HSE06+D3 predicts that a sheet of TiP2O6F2 [P-3m1] (3 layers) has a cleavage energy of 0.20 J/m2.

HSE06+D3 gives a 2D sheet of F8MgSb2 [C2/m] (number of layers: 2) a cleavage energy of 0.27 J/m2.